Formula  Symmetry  Case  Theory  Result
Fe2Mn2Al  R-3m, #166  -  PBEsol+SOC  average DOS within approximately ±0.2 eV of the Fermi level 1.057 states/eV per atom; max. atomic spin moment m_s 2.889 μ_B; largest single-atom μ_orb (magnitude) 0.044 μ_B
D022 NbAl3  I4/mmm, #139  uniaxial ε_[100] = -1.5%, ε_⊥ = 0  r2SCAN meta-GGA  average DOS within approximately ±0.2 eV of the Fermi level 0.143 states/eV per atom; strain-induced change in total energy 3.007 meV atom⁻¹; axial stress under uniaxial loading (tensile positive) -4.138 GPa
Ga2AlN2Sb  P3m1, #156  -  OFR2  average DOS within approximately ±0.2 eV of the Fermi level 0.194 states/eV per atom
Ba2IrCu  R3m  -  rSCAN  average DOS within approximately ±0.2 eV of the Fermi level 0.470 states/eV per atom; mean magnitude of the group velocity on the Fermi surface 3.024 10⁵ m/s
Y5C  R-3m, #166  with the lattice vectors of La5C  rVV10  average DOS within approximately ±0.2 eV of the Fermi level 1.398 states/eV per atom
Y4NO3  Pm-3m, #221  -  HSE06 hybrid DFT  average DOS within approximately ±0.2 eV of the Fermi level 0.228 states/eV per atom; G_VRH 107.0 GPa; aggregate Young's modulus Y (VRH) 264.8 GPa; elastic constant C11 355.5 GPa; elastic constant C12 74.09 GPa; elastic constant C44 89.04 GPa
Mg3La  I4/mmm  -  vdW-DF-cx  average DOS within approximately ±0.2 eV of the Fermi level 0.727 states/eV per atom
Ni5PTe2  I4/mmm, #139  -  vdW-DF-cx  average DOS within approximately ±0.2 eV of the Fermi level 0.622 states/eV per atom
Pd5Zn  Cmmm, #65  -  DFT-LDA  average DOS within approximately ±0.2 eV of the Fermi level 1.070 states/eV per atom
Pd7Cd  Fm-3m, #225  uniaxial ε_[110] = +2.4%, ε_⊥ = 0  DFT (PBEsol)  average DOS within approximately ±0.2 eV of the Fermi level 1.470 states/eV per atom; strain-induced change in total energy 6.736 meV atom⁻¹; axial stress under uniaxial loading (tensile positive) 5.672 GPa
B4AlSb3As2  Imm2, #44  uniaxial strain ∥ [001]: +0.75%  SCAN+rVV10  average DOS within approximately ±0.2 eV of the Fermi level 0.064 states/eV per atom
Mg2RhAl3  R-3m, #166  -  DFT (PBEsol)  average DOS within approximately ±0.2 eV of the Fermi level 0.331 states/eV per atom; G_VRH 61.44 GPa; aggregate Young's modulus Y (VRH) 152.3 GPa; elastic constant C11 163.9 GPa; elastic constant C12 54.97 GPa; elastic constant C13 55.70 GPa